DFT results

adatom-bearing Ni(111), reaction NiCl2(py)* → NiCl2(py)(g) (py = pyridine) at the added Ni atom (originally bonded to 3 Ni), 1.30 nm² surface cell by RPBE//r2SCAN+rVV10 (remark: not checked against measurements; a state may be metastable) => ΔE_des of the etch product 0.80 eV
fluorinated β-Ga2O3(010), θ(F) = 11.6 nm⁻², reaction Ga(acnac)3* → Ga vacancy + Ga(acnac)3(g) (acnac = 4-iminopent-2-en-2-olate) at a top Ga atom (originally bonded to 3 F and 2 O), 1.37 nm² surface cell by rev-vdW-DF2//r2SCAN+rVV10 (remark: not checked against measurements; a state may be metastable; the surface is metastable, as it has a lower form) => ΔE_des of the etch product 5.25 eV
bare alpha-Al2O3(0001), reaction AlCl3(NMe3)* + 3 H* (on O) → Al vacancy holding 3 H + AlCl3(NMe3)(g) at a top Al atom (originally bonded to 3 O), 1.37 nm² surface cell by ωB97M-V//r2SCAN+rVV10 (remark: not checked against measurements; a state may be metastable) => ΔE_des of the etch product 2.40 eV
SnF4 surface with (001) orientation, reaction Sn(PEt3)2* + 4 F* → Sn vacancy + SnF4(PEt3)2(g) at a top Sn atom (originally bonded to 6 F), 1.65 nm² surface cell by RPBE//r2SCAN+rVV10 (remark: not checked against measurements; a state may be metastable) => ΔE_des of the etch product 0.39 eV
MgCl2 surface with (10-14) orientation, reaction Mg(SCH3)* + Cl* → Mg vacancy + MgCl(SCH3)(g) at a top Mg atom (originally bonded to 5 Cl), 1.56 nm² surface cell by HSE06-D3(BJ)//r2SCAN+rVV10 (remark: not checked against measurements) => ΔE_des of the etch product 3.82 eV
LaF3 surface with (0001) orientation, reaction La(tfac)* + 2 F* → La vacancy + LaF2(tfac)(g) (tfac = trifluoroacetylacetonate) at a top La atom (originally bonded to 9 F), 1.33 nm² surface cell by ωB97M-V//r2SCAN+rVV10 (remark: not checked against measurements) => ΔE_des of the etch product 6.28 eV
α-AlF3(01-12) with an added AlF3 monomer, reaction Al(OH)* + 2 F* → AlF2(OH)(g) at the added Al atom (originally bonded to 5 F), 1.92 nm² surface cell by RPBE//r2SCAN+rVV10 (remark: not checked against measurements) => ΔE_des of the etch product 2.11 eV
ZnF2 surface with (110) orientation, reaction Zn(DME)* + 2 F* → Zn vacancy + ZnF2(DME)(g) (DME = 1,2-dimethoxyethane) at a top Zn atom (originally bonded to 5 F), 1.65 nm² surface cell by HSE06-D3(BJ)//r2SCAN+rVV10 (remark: not checked against measurements) => ΔE_des of the etch product 4.32 eV
InF3 surface with (01-12) orientation, reaction In(OiPr)2* + F* → In vacancy + InF(OiPr)2(g) at a top In atom (originally bonded to 6 F), 1.17 nm² surface cell by ωB97M-V//r2SCAN+rVV10 (remark: not checked against measurements; a state may be metastable) => ΔE_des of the etch product 5.27 eV
NiF2 surface with (110) orientation, reaction Ni(NH3)2* + 2 F* → Ni vacancy + NiF2(NH3)2(g) at a top Ni atom (originally bonded to 5 F), 1.20 nm² surface cell by r2SCAN+rVV10 (remark: not checked against measurements; a structure isn't fully relaxed; another spin state is close in energy) => ΔE_des of the etch product 5.11 eV
AgCl surface with (100) orientation, reaction Ag(THF)* + Cl* → Ag vacancy + AgCl(THF)(g) at a top Ag atom (originally bonded to 4 Cl), 1.81 nm² surface cell by ωB97M-V//r2SCAN+rVV10 (remark: not checked against measurements; the whole slab distorted, so it may not be the real surface) => ΔE_des of the etch product 2.91 eV
CoCl2(10-14) with an extra CoCl2 formula unit, reaction Co(THF)* + 2 Cl* → CoCl2(THF)(g) at the added Co atom (originally bonded to 4 Cl), 1.49 nm² surface cell by rev-vdW-DF2//r2SCAN+rVV10 (remark: not checked against measurements) => ΔE_des of the etch product 1.51 eV
fluorinated anatase TiO2(101) at 10.3 F/nm², reaction Ti(NMe2)4* → Ti vacancy + Ti(NMe2)4(g) at a top Ti atom (originally bonded to 4 O and 2 F), 1.16 nm² surface cell by r2SCAN+rVV10 (remark: not checked against measurements; a state may be metastable) => ΔE_des of the etch product 2.43 eV
LaCl3(10-10), reaction La(PEt3)2* + 3 Cl* → La vacancy + LaCl3(PEt3)2(g) at a top La atom (originally bonded to 8 Cl), 1.96 nm² cell by HSE06-D3(BJ)//r2SCAN+rVV10 (remark: not checked against measurements; a state may be metastable) => ΔE_des of the etch product 4.58 eV
SrF2 surface with (111) orientation, reaction Sr(PEt3)* + 2 F* → Sr vacancy + SrF2(PEt3)(g) at a top Sr atom (originally bonded to 7 F), 1.29 nm² surface cell by r2SCAN+rVV10 (remark: not checked against measurements) => ΔE_des of the etch product 6.70 eV
F-terminated m-HfO2(-111) (18.3 F nm⁻²), reaction Hf(C2H5)4* → Hf vacancy + Hf(C2H5)4(g) at a top Hf atom (originally bonded to 6 F; already out on the surface, 6.3 Å from its lattice site), restructured surface, 1.31 nm² supercell by ωB97M-V//r2SCAN+rVV10 (remark: not checked against measurements; includes a rearrangement of the surface; the surface has many rebuilt forms, and lower ones may exist; the surface is metastable, as it has a lower form) => ΔE_des of the etch product 1.92 eV
bare alpha-Fe2O3(01-12), reaction Fe(HCOO)3* + 3 H* (on O) → Fe vacancy holding 3 H + Fe(HCOO)3(g) at a top Fe atom (originally bonded to 5 O), 1.35 nm² surface cell by RPBE//r2SCAN+rVV10 (remark: not checked against measurements; a state may be metastable; the last uptake includes an O atom's return to its site) => ΔE_des of the etch product 1.59 eV
MgF2 surface with (110) orientation, reaction Mg(OH)* + F* → Mg vacancy + MgF(OH)(g) at a top Mg atom (originally bonded to 5 F), 1.58 nm² surface cell by rev-vdW-DF2//r2SCAN+rVV10 (remark: not checked against measurements) => ΔE_des of the etch product 5.54 eV
fivefold site of GaF3(01-12), reaction Ga(SCH3)* + 2 F* → Ga vacancy + GaF2(SCH3)(g) at a top Ga atom (originally bonded to 5 F), 2.01 nm² surface cell by r2SCAN+rVV10 (remark: not checked against measurements) => ΔE_des of the etch product 4.72 eV
CuCl2 surface with (001) orientation, reaction Cu(SMe2)2* + 2 Cl* → Cu vacancy + CuCl2(SMe2)2(g) at a top Cu atom (originally bonded to 4 Cl), 1.67 nm² surface cell by RPBE//r2SCAN+rVV10 (remark: not checked against measurements; a lower magnetic state may exist; a state may be metastable; its electronic state is in doubt) => ΔE_des of the etch product -0.28 eV
fivefold site of ScF3(100), reaction Sc(THF)* + 3 F* → Sc vacancy + ScF3(THF)(g) at a top Sc atom (originally bonded to 5 F), 1.62 nm² surface cell by HSE06-D3(BJ)//r2SCAN+rVV10 (remark: not checked against measurements; includes a rearrangement of the surface; the vacancy's form may be peculiar to r2SCAN+rVV10) => ΔE_des of the etch product 6.15 eV
δ-ZnCl2(100) surface, reaction Zn(Me2amd)2* → Zn vacancy + Zn(Me2amd)2(g) (Me2amd = N,N'-dimethylacetamidinate) at a top Zn atom (originally bonded to 4 Cl), 1.82 nm² surface cell by ωB97M-V//r2SCAN+rVV10 (remark: not checked against measurements; a state may be metastable) => ΔE_des of the etch product 2.82 eV
BaF2 surface with (111) orientation, reaction Ba(CO)* + 2 F* → Ba vacancy + BaF2(CO)(g) at a top Ba atom (originally bonded to 7 F), 1.48 nm² surface cell by RPBE//r2SCAN+rVV10 (remark: not checked against measurements) => ΔE_des of the etch product 4.17 eV
fluorinated Y2O3(111) surface of the bixbyite phase at a F coverage of 3.1 nm⁻², reaction Y(PMe3)* + 3 F* → Y vacancy + YF3(PMe3)(g) at a top Y atom (originally bonded to 3 O and 3 F), 1.94 nm² surface cell by r2SCAN+rVV10 (remark: not checked against measurements; a state may be metastable) => ΔE_des of the etch product 8.23 eV
CuCl(110), reaction Cu(py)2* + Cl* → Cu vacancy + CuCl(py)2(g) (py = pyridine) at a top Cu atom (originally bonded to 3 Cl), 1.60 nm² cell by r2SCAN+rVV10 (remark: not checked against measurements; the whole slab distorted, so it may not be the real surface) => ΔE_des of the etch product 2.48 eV
YF3 surface with (010) orientation, reaction Y(HCOO)3* → Y vacancy + Y(HCOO)3(g) at a top Y atom (originally bonded to 8 F), 1.66 nm² surface cell by ωB97M-V//r2SCAN+rVV10 (remark: not checked against measurements; a state may be metastable) => ΔE_des of the etch product 6.58 eV
fluorinated rutile SnO2(110), with 9.3 F per nm², reaction Sn(dmae)3* + F* → Sn vacancy + SnF(dmae)3(g) (dmae = 2-dimethylaminoethoxide) at a top Sn atom (originally bonded to 5 O and 1 F), 1.29 nm² cell by r2SCAN+rVV10 (remark: not checked against measurements; a state may be metastable; crowded by its periodic images; sensitive to the slab's thickness) => ΔE_des of the etch product 4.19 eV
fivefold site of FeF3(01-12), reaction Fe(hfac)3* → Fe vacancy + Fe(hfac)3(g) at a top Fe atom (originally bonded to 5 F), 1.33 nm² surface cell by r2SCAN+rVV10 (remark: not checked against measurements; a state may be metastable; another spin state is close in energy; crowded by its periodic images) => ΔE_des of the etch product 2.77 eV
FeCl2 surface with (10-14) orientation, reaction Fe(CH3CN)* + 2 Cl* → Fe vacancy + FeCl2(CH3CN)(g) at a top Fe atom (originally bonded to 5 Cl), 1.50 nm² surface cell by HSE06-D3(BJ)//r2SCAN+rVV10 (remark: not checked against measurements; includes a rearrangement of the surface; the vacancy's form may be peculiar to r2SCAN+rVV10) => ΔE_des of the etch product 3.36 eV
β-ZrF4(100) + 1 ZrF4 unit, reaction Zr(CO)* + 4 F* → ZrF4(CO)(g) at the added Zr atom (originally bonded to 6 F), 1.54 nm² surface cell by HSE06-D3(BJ)//r2SCAN+rVV10 (remark: not checked against measurements) => ΔE_des of the etch product 1.82 eV
bare rutile GeO2(110), reaction Ge(acac)4* + 4 H* (on O) → Ge vacancy holding 4 H + Ge(acac)4(g) at a top Ge atom (originally bonded to 5 O), 1.43 nm² cell by rev-vdW-DF2//r2SCAN+rVV10 (remark: not checked against measurements; crowded by its periodic images; sensitive to the slab's thickness) => ΔE_des of the etch product 2.66 eV
LiF surface with (100) orientation, reaction Li(CF3COO)* → Li vacancy + Li(CF3COO)(g) at a top Li atom (originally bonded to 5 F), 1.18 nm² surface cell by RPBE//r2SCAN+rVV10 (remark: not checked against measurements) => ΔE_des of the etch product 1.96 eV